Computed values

RPBE//r2SCAN+rVV10 run on fluorinated β-phase Ga2O3(010) with 11.6 F per square nanometre, reaction Ga* + 3 F* + 2 N2H4(g) → Ga vacancy + GaF3(N2H4)2(g) at a top Ga atom (originally bonded to 3 F and 2 O), cell area 1.37 nm² (remark: not checked against measurements; the surface is metastable, as it has a lower form) finished: overall reaction energy per atom removed = 0.29 eV
RPBE//r2SCAN+rVV10 run on F-covered monoclinic HfO2(-111), 18.3 F atoms/nm², reaction Hf* + 4 F* + 4 HBr(g) → Hf vacancy + HfBr4(g) + 4 HF(g) at a top Hf atom (originally bonded to already come out onto the surface, 6.3 Å from its site, and has 6 F), restructured surface, 1.31 nm² supercell (remark: r2SCAN+rVV10 missed its lab check on which materials etch; the surface has many rebuilt forms, and lower ones may exist; the surface is metastable, as it has a lower form) finished: overall reaction energy per atom removed = 1.97 eV
rev-vdW-DF2//r2SCAN+rVV10 run on InF3(01-12), reaction In* + 3 F* + 3 Si(CH3)3(OCH3)(g) → In vacancy + In(OCH3)3(g) + 3 SiF(CH3)3(g) at a top In atom (originally bonded to 6 F), 1.17 nm² cell (remark: r2SCAN+rVV10 missed its lab check on which materials etch) finished: overall reaction energy per atom removed = 3.72 eV
RPBE//r2SCAN+rVV10 run on F-covered amorphous Al2O3 (7.2 F atoms/nm²), reaction Al* + 3 F* + 2 Ga(NMe2)3(g) → Al vacancy + AlF(NMe2)2(g) + 2 GaF(NMe2)2(g) at a top Al atom (originally bonded to 2 O and 2 F), cell area 1.11 nm² (remark: r2SCAN+rVV10 missed its lab check on which materials etch; one patch of a glass that a learned potential made; the surface is metastable, as it has a lower form) finished: overall reaction energy per atom removed = 2.03 eV
ωB97M-V//r2SCAN+rVV10 run on CoCl2(10-14) facet, reaction Co* + 2 Cl* + 2 HCOOH(g) → Co vacancy + Co(HCOO)2(g) + 2 HCl(g) at a top Co atom (originally bonded to 5 Cl), cell area 1.49 nm² (remark: r2SCAN+rVV10 missed its lab check on which materials etch) finished: overall reaction energy per atom removed = 3.40 eV
ωB97M-V//r2SCAN+rVV10 run on HfF4(100) facet, reaction Hf* + 4 F* + 3 HCl(g) → Hf vacancy + HfFCl3(g) + 3 HF(g) at a top Hf atom (originally bonded to 6 F), cell area 1.52 nm² (remark: r2SCAN+rVV10 missed its lab check on which materials etch) finished: overall reaction energy per atom removed = 4.24 eV
r2SCAN+rVV10 run on periodic bulk crystal of ZrF4 (C2/c), etch reaction ZrF4(s) + CH4(g) → ZrF3(CH3)(g) + HF(g) finished: overall reaction energy per atom removed = 4.98 eV
r2SCAN+rVV10 run on fivefold site of ScF3(100), reaction Sc* + 3 F* + 3 CH4(g) → Sc vacancy + Sc(CH3)3(g) + 3 HF(g) at a top Sc atom (originally bonded to 5 F), cell area 1.62 nm² (remark: this method missed its lab check on which materials etch; the vacancy's form may be peculiar to r2SCAN+rVV10) finished: overall reaction energy per atom removed = 13.56 eV